When thermal ALD of Ir on Ir(111) from Ir(Me-amd)(CO)2, then (CH3)2NNH2 (doses: 10 Pa for 2 s then 100 Pa for 10 s, with 5 s purges, Me-amd: N,N'-dimethylacetamidinate) is calculated with a mean-field microkinetic model on optB88-vdW//rev-vdW-DF2 (worse than guessing on published processes) (remark: this model missed its lab check; the model has no sink for the precursor's carbon, so any that stays limits growth; no growth of Ir, with solid C favoured; that may be false, as this functional puts deposition too far uphill; not yet steady), the net Ir growth per cycle at 100 °C is 0.0073 atoms/nm².